Calculated properties

When PbZrS3 (space group Pnma) is calculated with r²SCAN, the heat of formation is -1.36 eV/atom. When CuPtWO6 (space group Pc) is calculated with r²SCAN, the K/μ is 2.93, the longitudinal sound velocity vL is 5.76 km s⁻¹, the S-wave velocity VS is 2.79 km s⁻¹, the vm is 3.13 km s⁻¹, the Debye characteristic temperature is 421 K and the minimum lattice thermal conductivity is 1.3 W m-1 K-1.